First-principles data

According to PET-OMAD-S (machine-learned potential), PdTe5 (space group P2/m) (+1.8% shear strain between [100] and [010]) has a lowest ω_opt(Γ) (< 0 if imaginary) of 61.92 cm⁻¹.
At the r2SCAN level, lithium cadmium borate (space group P-1) shows an a of 5.201 Å, a unit-cell parameter b of 5.248 Å, a c-axis length of 6.106 Å, a ρ of 4.503 g/cm^3 and an average nearest-neighbor distance of 1.600 Å. In the lab, it shows a density of 4.5 g/cm³ (α, triclinic).
At the r2SCAN level, Ca5B3O9F (space group Cm) (under an applied pressure of 4 GPa) shows a first-shell F bond distance (max.) of 2.401 Å and a volumetric strain of -3.759 %.
At the r2SCAN level, double perovskite MgLa2GeO6 shows a calculated minimum direct energy gap of 5.004 eV.
At the PBEsol level, Mo2Ru (space group P4/mmm) shows a calculated Eg of 0.00 eV.
At the PBEsol level, Na2SrO2 (space group P-3m1) shows a volume of 15.0 Å³/atom.
According to PBEsol, K2H6GeO6 (space group R-3) (remark: without LO-TO splitting) has an ω_max(Γ) of 3280 cm⁻¹.
At the evGW0@r2SCAN level, cristobalite-type BAsO4 (space group I-4) (+2.4% biaxial strain in the (110) plane) shows a calculated Eg of 8.31 eV.